DFT results

Nb4InC2P(11-20) surface (P-6m2), 8.0 Å thick; r2SCAN+SOC; work function 3.79 eV
Ti2BN (Cmcm); SevenNet-l3i5 (machine-learned potential); formation energy -1.38 eV per atom
Fe3Co4Pd3 (P3m1); PBEsol; lattice constant a 2.608 Å; lattice constant c 20.82 Å
MgAl2Se4 (P-42m), neutral V(Mg), periodic cell with 28 atoms; PBEsol; net spin moment of the cell 2 μB; largest spin moment on one atom 0.270 μB
galena (lead(II) sulfide); PBEsol; theoretical gap between filled and empty levels 0.194 eV; theoretical widest gap near the Fermi level 0.201 eV; vs observed: band gap 0.4 eV (galena)
Ta4V4Pd (Cm); r2SCAN; mean distance from Ta to its 8 nearest neighbours 2.753 Å; mean distance from V to its 8 nearest neighbours 2.693 Å
AgCu5(110) surface (P4/mmm), 5.6 Å thick; EAM (force field); surface energy 1.22 J/m²
Hf2TaNbGe2 (Immm); r2SCAN-L; density of states within about 0.4 eV of the Fermi level 0.472 states/eV per atom